Simulation summary

We ran r2SCAN meta-GGA on the Mn-doped (10-13)[1-210] symmetric tilt grain boundary in hcp Ru (1.5 solute atoms/nm²) (remark: this method missed its lab check) and found that its segregation energy from its most stable site in bulk Ru (negative if bound) (most stable site) is -0.32 eV.